Compound & Symmetry & Method & Remark & Mixing energy relative to Ga$_4$BAs$_5$ and Al$_4$BAs$_5$ in the R3m structure [meV atom⁻¹] \\
\hline
Al$_5$As$_{10}$B$_2$Ga$_3$ & R3m, No. 160 & PBEsol+D3 & doubtful: it includes the strain energy of another functional's geometry & 2.501 \\